Computed values

[r2SCAN] Mg6PtAg5 [Cmmm]: Pt 5d PDOS at E_F (states/eV/Pt atom) = 0.18, Ag 4d PDOS at E_F (states/eV/Ag atom) = 0.029
[r2SCAN] Sn9Mg2Ba3 [#71]: Ba 5d PDOS at E_F (states/eV/Ba atom) = 0.30, Sn 5s PDOS at E_F (states/eV/Sn atom) = 0.050, Sn 5p PDOS at E_F (states/eV/Sn atom) = 0.32
[r2SCAN] YbTl [Pm-3m]: Yb 5d PDOS at E_F (states/eV/Yb atom) = 0.39, Yb 4f PDOS at E_F (states/eV/Yb atom) = 0.56, Tl 6s PDOS at E_F (states/eV/Tl atom) = 0.037, Tl 6p PDOS at E_F (states/eV/Tl atom) = 0.40
[r2SCAN] TiV12Mo6 [P-1]: Ti 3d PDOS at E_F (states/eV/Ti atom) = 0.92, V 3d PDOS at E_F (states/eV/V atom) = 1.12, Mo 4d PDOS at E_F (states/eV/Mo atom) = 0.47
[r2SCAN] Au3V4Ti2C3 [#15]: Ti 3d PDOS at E_F (states/eV/Ti atom) = 0.79, V 3d PDOS at E_F (states/eV/V atom) = 1.16, Au 5d PDOS at E_F (states/eV/Au atom) = 0.11, C 2p PDOS at E_F (states/eV/C atom) = 0.046
[r2SCAN] ordered Zr0.5Ti1.5Cu [#99]: Zr 4d PDOS at E_F (states/eV/Zr atom) = 0.40, Ti 3d PDOS at E_F (states/eV/Ti atom) = 0.49, Cu 3d PDOS at E_F (states/eV/Cu atom) = 0.065
[r2SCAN] Al2LaSr2O7 [#139]: Sr 4d PDOS at E_F (states/eV/Sr atom) = 0.043, La 5d PDOS at E_F (states/eV/La atom) = 0.046, La 4f PDOS at E_F (states/eV/La atom) = 0.043, Al 3p PDOS at E_F (states/eV/Al atom) = 0.005, O 2p PDOS at E_F (states/eV/O atom) = 0.74
[r2SCAN] Y8RuGa2 [C2/m]: Y 4d PDOS at E_F (states/eV/Y atom) = 0.71, Ru 4d PDOS at E_F (states/eV/Ru atom) = 0.30, Ga 4s PDOS at E_F (states/eV/Ga atom) = 0.014, Ga 4p PDOS at E_F (states/eV/Ga atom) = 0.24
[r2SCAN] SnInPd [#69]: Pd 4d PDOS at E_F (states/eV/Pd atom) = 0.19, In 5s PDOS at E_F (states/eV/In atom) = 0.078, In 5p PDOS at E_F (states/eV/In atom) = 0.35, Sn 5s PDOS at E_F (states/eV/Sn atom) = 0.11, Sn 5p PDOS at E_F (states/eV/Sn atom) = 0.34
[r²SCAN+rVV10] Ta2TiSe6 [#12]: Ti 3d PDOS at E_F (states/eV/Ti atom) = 0.96, Ta 5d PDOS at E_F (states/eV/Ta atom) = 0.98, Se 4p PDOS at E_F (states/eV/Se atom) = 0.15
[r2SCAN] Bi2RuZr3Sc3 [#189]: Sc 3d PDOS at E_F (states/eV/Sc atom) = 0.69, Zr 4d PDOS at E_F (states/eV/Zr atom) = 1.31, Ru 4d PDOS at E_F (states/eV/Ru atom) = 0.76, Bi 6s PDOS at E_F (states/eV/Bi atom) = 0.009, Bi 6p PDOS at E_F (states/eV/Bi atom) = 0.077
[r2SCAN] Ga5Ca6 [#71]: Ca 3d PDOS at E_F (states/eV/Ca atom) = 0.37, Ga 4s PDOS at E_F (states/eV/Ga atom) = 0.046, Ga 4p PDOS at E_F (states/eV/Ga atom) = 0.76
[r2SCAN] Pd4MgSc2La [#166]: La 5d PDOS at E_F (states/eV/La atom) = 1.07, La 4f PDOS at E_F (states/eV/La atom) = 0.075, Sc 3d PDOS at E_F (states/eV/Sc atom) = 1.06, Pd 4d PDOS at E_F (states/eV/Pd atom) = 0.11
[r2SCAN] Cu3Sc2Ca [#123]: Ca 3d PDOS at E_F (states/eV/Ca atom) = 0.56, Sc 3d PDOS at E_F (states/eV/Sc atom) = 0.88, Cu 3d PDOS at E_F (states/eV/Cu atom) = 0.094
[r²SCAN+rVV10] AuLa4AsS2 [#10]: La 5d PDOS at E_F (states/eV/La atom) = 0.96, La 4f PDOS at E_F (states/eV/La atom) = 0.11, Au 5d PDOS at E_F (states/eV/Au atom) = 0.053, As 4s PDOS at E_F (states/eV/As atom) = 0.003, As 4p PDOS at E_F (states/eV/As atom) = 0.093, S 3p PDOS at E_F (states/eV/S atom) = 0.076
[r2SCAN] In2Mg15Ba2 [#166]: Ba 5d PDOS at E_F (states/eV/Ba atom) = 0.75, In 5s PDOS at E_F (states/eV/In atom) = 0.020, In 5p PDOS at E_F (states/eV/In atom) = 0.29